Simulation summary

Electron transport in Ba1 Cu1 S3 Sc1 (space group Cmcm) was studied in HSE06 + SOC, where its max. power factor/τ (T = 300 K) equals 3.9 ×10¹⁰ W/(m K² s), its max. power factor/τ (T = 600 K) equals 11 ×10¹⁰ W/(m K² s) and its max. power factor/τ (T = 900 K) equals 20 ×10¹⁰ W/(m K² s).